Calculations on intergranular diffusion of Cl along the Σ5 (210)[001] symmetrical tilt boundary in fcc Au with r²SCAN (remark: this method missed its lab check; may depend on the cell's width) yield an energy barrier for migration along [1-20] of the pair formed by Cl on an Au site and an Au vacancy of 0.77 eV, a Cl interstitial(cy) migration barrier along [001] of 0.57 eV and a Cl interstitial(cy) migration barrier along [1-20] of 0.54 eV.
Calculations on an In atom (bonded to 4 O; to 5 O without the defect; 2.57 Å from the defect) at an O vacancy (charge +2; the missing O was bonded to 1 In, 1 Ga and 2 Zn; nearest metals Zn at 2.2 Å, Zn at 2.4 Å, Ga at 2.5 Å, In at 2.6 Å and Ga at 3.5 Å) in InGaZnO4 in the amorphous state with HSE06 on r2SCAN geometries (remark: such values missed their lab check, which had only other elements; a learned potential made the glass) yield a C_Q (e²qQ/h) of ¹¹⁵In of -379 MHz.